First-principles data

Formula & Space group & Case & Method & Remark & Result \\
\hline
cesium thallium zinc antimonide (CsTlZn$_{2}$Sb$_{2}$) & #164 & (11-20) facet, t$_{film}$ = 11.3 Å & r²SCAN+SOC & doubtful: it includes the strain energy of another functional's geometry & surface energy 0.36 J/m² \\
hafnium zirconium vanadium sulfide (HfZrVS$_{6}$) & #146 & sheet, 2L & PBEsol+SOC & - & net magnetic moment 0.11 μB per atom \\
MgAsTe$_{2}$Br & #12 & - & HSEsol & - & calculated band gap 1.23 eV \\
Sb$_{3}$Se$_{4}$ & #166 & - & r²SCAN+D3(BJ) & - & density of states within about 0.4 eV of the Fermi level 0.374 states/eV per atom \\
lithium barium phosphide (LiBaP) & #194 & (11-20) facet, t$_{film}$ = 11.2 Å & WC & - & electron affinity 2.35 eV \\
Sc5Pt4Zn & P4/mmm & (110) surface, 9.4 Å film & r2SCAN & - & calculated band gap 0.00 eV \\
intermetallic La$_{3}$IrNi$_{2}$Sn$_{3}$ & #189 & - & r2SCAN & - & density of states within about 0.2 eV of the Fermi level 0.410 states/eV per atom \\
intermetallic IrNi$_{5}$ & #38 & (010) facet, t$_{film}$ = 7.6 Å & HSE06 & - & density of states within about 0.2 eV of the Fermi level 0.219 states/eV per atom; spin polarisation near the Fermi level 2.98 %; largest spin moment on one atom 1.260 μB \\